Crystal  Symmetry  Case  Functional  Remark  Result  lab value
Sr2CuO3  Immm  (001) surface, 19.1 Å film  PBEsol  doubtful: it includes the strain energy of another functional's geometry  surface energy per unit area 0.70 J/m2  -
trigonal WMoSTe₃  #156  point defect Ta_{Mo}, 1 in 4  rev-vdW-DF2  doubtful  substitution energy -0.74 eV  -
rock-salt magnesia  -  (001) slab, 4.2 Å film  WC  -  conduction band minimum below the vacuum level 1.80 eV  MgO (Fm-3m): electron affinity = 1 eV
rhombohedral CoAl₆  #166  point defect Sn_{Al} (site 1 of 3), 1 in 24  LDA  -  density of states within about 0.4 eV of the Fermi energy 0.510 states/eV per atom; near-E_F spin polarization -6.53 %; net μ_spin per cell 1.121 μ_B; maximum atom-resolved spin moment 0.322 μ_B  -
cubic zinc(II) selenide  -  -  AM05  -  calculated E_g 1.47 eV  band gap = 2.67 eV (cubic, 300 K)
2H-tin(IV) sulfide  -  nanosheet, 2 layers  PET-OMat-S+D3(BJ) (machine-learned potential)  -  cleavage energy E_cl 0.32 J/m2  -
rhombohedral AlBN₂  #160  (11-20) slab, 8.5 Å film  PET-MAD-S 1.6 (machine-learned potential)  -  surface energy per unit area 1.28 J/m2  -
trigonal Al₂NP  #156  -  LDA  -  formation enthalpy -0.86 eV atom⁻¹  -